crystal  system  method  remark  ΔE_seg (reference: same defect in bulk NiAl, negative = segregation favored) [eV]
diffusion of the pair of substitutional Ti and a vacancy on Ni sites along the Σ9 (221)[1-10] symmetric tilt grain boundary in CsCl-type NiAl  -  GGA-PBEsol  not checked against measurements  -1.23
diffusion of the interstitial C along the coincidence interface of NiAl(110) with N-terminated wurtzite AlN(000-1)  8:11 lattice match, 12.4° rotation, strains of 3.7% and -2.7% in AlN  GGA-PBEsol  the same calculation in r2SCAN missed its lab check; an idealized interface; some host atoms leave their sites in the lowest form  -1.82